Q: What does GGA-PBEsol give for CsYSeTe (R3m)?
A: The lowest q = 0 optical phonon frequency ν_opt (minus sign if imaginary) is 53.15 cm-1, the mean κ_lat (T = 300 K) is 1.726 W/mK, the phonon thermal conductivity κ_ph in the plane normal to c at room temperature is 2.054 W/mK, the lattice contribution to the c-axis thermal conductivity at room temperature is 1.071 W/mK and the orientation-averaged phonon thermal conductivity at room temperature for isotopically pure material is 1.732 W/mK.

Q: What does GGA-PBEsol give for the scandium zirconium oxide ScZrO (P4/nmm)?
A: The lowest q = 0 optical phonon frequency ν_opt (minus sign if imaginary) is 115.9 cm-1, the phonon-limited basal-plane resistivity at room temperature is 55.59 μΩ·cm, the phonon-limited resistivity along the c axis at room temperature is 32.50 μΩ·cm, the λ_e-ph is 0.658 and the electronic mean free path ℓ at room temperature is 2.805 nm.

Task: estimate the r²SCAN result for ordered GaP0.2As0.8 (I-4m2).
Answer: lowest q = 0 optical phonon frequency ν_opt (minus sign if imaginary) 65.00 cm-1

Q: What does r²SCAN give for Ag2HgGeSe3Te (Cm)?
A: The lowest q = 0 optical phonon frequency ν_opt (minus sign if imaginary) is 13.95 cm-1.

Task: estimate the r²SCAN result for HfSnO4 (C2/c) (+1.5% biaxial strain in the (100) plane).
Answer: lowest q = 0 optical phonon frequency ν_opt (minus sign if imaginary) 100.9 cm-1, average high-frequency dielectric constant 4.552 and direction-averaged n(0) 2.133

Task: estimate the PBE0 result for the cesium lead fluoride Cs2PbF6 (P-3m1).
Answer: lowest q = 0 optical phonon frequency ν_opt (minus sign if imaginary) 46.60 cm-1

Task: estimate the r²SCAN result for ordered In0.2Ga0.8As (I-4m2).
Answer: lowest q = 0 optical phonon frequency ν_opt (minus sign if imaginary) 51.79 cm-1

Q: What does PET-OMat-S (machine-learned potential) give for MgZrCd (P4/nmm)?
A: The lowest q = 0 optical phonon frequency ν_opt (minus sign if imaginary) is 59.54 cm-1.